Relaxed structures from a DFT study of the reaction NH3(g) → NH2* + H* (dissociative adsorption; NH2 goes to the Ga atom and H to the N atom) at two bonded surface atoms (bare Ga and bare N) on clean GaN(10-10), with one Si atom in the nearest like top site that isn't bonded to the site

They can include metastable forms and reference structures, such as a clean host or a free molecule. Learned potentials proposed many of the starting structures, and made any amorphous part.

A slab (Ga47H19N49Si, net moment 1 μB), relaxed in r2SCAN+rVV10 with the first 48 atoms held:
116
Lattice="12.7076 0 0 0 10.3482 0 0 0 22.5" pbc="T T F"
H 0 4.658 6
H 3.177 4.658 6
H 6.354 4.658 6
H 9.531 4.658 6
H 0 9.832 6
H 3.177 9.832 6
H 6.354 9.832 6
H 9.531 9.832 6
H 0 2.281 6.529
H 3.177 2.281 6.529
H 6.354 2.281 6.529
H 9.531 2.281 6.529
H 0 7.455 6.529
H 3.177 7.455 6.529
H 6.354 7.455 6.529
H 9.531 7.455 6.529
Ga 0 0 7.483
Ga 3.177 0 7.483
Ga 6.354 0 7.483
Ga 9.531 0 7.483
N 0 1.949 7.483
N 3.177 1.949 7.483
N 6.354 1.949 7.483
N 9.531 1.949 7.483
Ga 0 5.174 7.483
Ga 3.177 5.174 7.483
Ga 6.354 5.174 7.483
Ga 9.531 5.174 7.483
N 0 7.123 7.483
N 3.177 7.123 7.483
N 6.354 7.123 7.483
N 9.531 7.123 7.483
Ga 1.589 2.587 8.4
Ga 4.765 2.587 8.4
Ga 7.942 2.587 8.4
Ga 11.119 2.587 8.4
N 1.589 4.536 8.4
N 4.765 4.536 8.4
N 7.942 4.536 8.4
N 11.119 4.536 8.4
Ga 1.589 7.761 8.4
Ga 4.765 7.761 8.4
Ga 7.942 7.761 8.4
Ga 11.119 7.761 8.4
N 1.589 9.71 8.4
N 4.765 9.71 8.4
N 7.942 9.71 8.4
N 11.119 9.71 8.4
N 1.594 1.924 10.209
N 4.754 1.922 10.226
N 7.932 1.928 10.226
N 11.13 1.925 10.232
Ga 1.595 5.135 10.234
Ga 4.773 5.13 10.244
Ga 7.937 5.125 10.249
Ga 11.113 5.134 10.24
N 1.587 7.099 10.219
N 4.765 7.098 10.222
N 7.944 7.094 10.22
N 11.122 7.101 10.225
Ga 1.595 10.316 10.235
Ga 4.769 10.31 10.247
Ga 7.935 10.314 10.248
Ga 11.116 10.308 10.244
Ga 0.026 2.598 11.091
Ga 3.182 2.594 11.135
Ga 9.523 2.584 11.104
N -0.001 4.529 11.146
N 3.177 4.527 11.139
Ga 3.176 7.748 11.11
Ga 0.005 7.751 11.107
Ga 6.356 7.76 11.111
Ga 9.527 7.759 11.107
Ga 6.323 2.581 11.156
N 6.354 4.518 11.159
N 9.535 4.521 11.165
N 0.008 9.694 11.165
N 3.168 9.69 11.164
N 6.353 9.694 11.168
N 9.532 9.695 11.164
N 0.101 1.94 13.021
N 3.042 1.943 12.985
N 6.324 1.909 13.012
N 9.552 1.898 12.998
N 3.149 7.037 13.004
N 0.022 7.056 13.015
N 6.357 7.061 12.993
N 9.539 7.074 13.002
Ga 0.019 5.094 13.055
Ga 3.192 5.059 13.055
Ga 6.335 5.097 13.088
Ga 9.53 5.122 13.089
Ga 0.006 10.302 13.052
Ga 3.183 10.328 13.052
Ga 6.345 10.322 13.1
Ga 9.527 10.3 13.085
Ga 7.925 2.704 13.631
Ga 11.137 2.719 13.619
Ga 1.6 7.903 13.639
Ga 4.757 7.863 13.619
Ga 7.935 7.89 13.632
Ga 11.128 7.891 13.628
Si 1.601 2.62 13.676
N 1.586 4.287 13.759
N 4.756 4.504 13.875
N 7.947 4.499 13.884
N 11.139 4.508 13.886
N 1.59 9.703 13.933
N 4.745 9.66 13.861
N 7.942 9.681 13.893
N 11.136 9.691 13.881
Ga 4.76 2.642 14.055
H 1.605 0.731 15.134
N 1.676 1.772 15.351
H 2.601 1.943 15.764
H 0.963 2.051 16.02
